Computed values

compound & symmetry & system & functional & isomer shift against Ru metal (Ru) [mm/s] & quadrupole coupling (Ru) [mm/s] & field gradient Vzz (Ru) [×10²¹ V/m²] & field gradient's asymmetry (Ru) \\
\hline
tetragonal Ge₄NiRu & I4/mcm & 99Ru Mössbauer spectrum & DFT (r2SCAN) & -0.40 & 0.08 & 0.99 & 0.00 \\
BaSr2RuO6 & P21/c & 99Ru Mössbauer spectrum & DFT (r2SCAN) & 0.30 & -0.90 & -11.7 & 0.16 \\
tetragonal Ge₂NiRuY & I-4m2 & 99Ru Mössbauer spectrum & DFT (r2SCAN) & -0.40 & -0.32 & -4.14 & 0.00 \\
RuRh7Pt4 & P-3m1 & 99Ru Mössbauer spectrum & DFT (r2SCAN) & -0.02 & 0.06 & 0.81 & 0.00 \\